Simulation summary

- orthorhombic NiGe, (001) plane strained biaxially by -1%: HSE06 lowest Γ-point phonon frequency excluding acoustic modes (imaginary reported as negative) 108.6 cm⁻¹
- tetragonal LaBiO₂Te [I4mm, No. 107]: r2SCAN a-axis lattice constant 4.070 Å, c-axis length 12.87 Å, crystal density 7.904 g cm⁻³, mean NN distance 2.572 Å
- Al2O3 [Pnma]: r2SCAN+D3(BJ)-ATM average high-frequency dielectric constant 2.784, directionally averaged long-wavelength refractive index 1.669; vs experiment: Al2O3 (phase not stated): electronic permittivity = 3.1 (square of refractive index), refractive index = 1.761 (at 589 nm)
- trigonal InGaAl₆N₈ [P3m1, No. 156]: HISS computed bandgap energy 3.03 eV
- orthorhombic Rb₂MgI₃Cl [Immm, No. 71]: PBEsol (remark: without LO-TO splitting) highest phonon wavenumber at q = 0 (without LO–TO splitting) 264 cm⁻¹
- cubic PtAgZn₂ [Fm3̄m, No. 225]: N12 density of electronic states g(E) within roughly 0.2 eV on either side of the Fermi level 0.300 states/eV per atom, mean magnitude of the group velocity on the Fermi surface 11.16 10⁵ m/s, isotropic shear modulus μ (Hill approximation) 28.12 GPa, modulus of elasticity (Hill average) 79.10 GPa, elastic stiffness coefficient c11 146.4 GPa, elastic stiffness coefficient c12 138.6 GPa
- CuPt-ordered GaAs₀.₅Sb₀.₅ [R3m, No. 160], (0001) plane strained biaxially by +1.5%: PET-MAD-S 1.6 (machine-learned potential) volume per atom 26.4 A^3/atom
- orthorhombic TiWPtAl₃ [Amm2, No. 38], -3% strain along [010], no Poisson relaxation: PBEsol lowest Γ-point phonon frequency excluding acoustic modes (imaginary reported as negative) 116.0 cm⁻¹
- KRhTe2 [P-3m1]: SCAN+rVV10 computed minimum direct energy gap 1.081 eV
- Cd2HgS3 [P3m1]: HSE06 computed bandgap energy 1.37 eV
- tetragonal Ti₄CrC₄ [I4/m, No. 87]: PET-OMat-S (machine-learned potential) lowest Γ-point phonon frequency excluding acoustic modes (imaginary reported as negative) 125.9 cm⁻¹
- rhombohedral Ba₂AuCu [R3m, No. 160]: HSEsol elastic stiffness coefficient c13 8.27 GPa, elastic stiffness coefficient c33 22.98 GPa, elastic stiffness coefficient c44 4.56 GPa, polycrystalline Poisson's ratio ν (Hill average) 0.311, speed of sound (longitudinal, polycrystalline) 2.268 km/s, transverse acoustic velocity v_T in polycrystalline form 1.188 km/s
- monoclinic LaYTa₂O₈ [P2, No. 3], (001) plane strained biaxially by -2.4%: MGGAC computed bandgap energy 4.69 eV
- orthorhombic K₄Be₄AsP₃ [Imm2, No. 44]: HSE06 (remark: without LO-TO splitting) highest phonon wavenumber at q = 0 (without LO–TO splitting) 631 cm⁻¹
- rhombohedral CaPdH₂ [R3̄m, No. 166]: r2SCAN crystal density 4.230 g cm⁻³, mean NN distance 1.814 Å, a-axis lattice constant 3.886 Å, c-axis length 13.37 Å, mean bond length between the Ca site and its 6 nearest neighbours 2.318 Å
- HfAg5 [P4/mmm], -1% biaxial strain in the (001) plane: r2SCAN volume per atom 17.9 A^3/atom